Formula, Space group, Method, Shear modulus [GPa], Young modulus [GPa]
Rb2Ti3InBi4, R-3m, PBEsol, 10, 27
Mn3FeCo4Sb2, R-3m, r2SCAN, 99, 249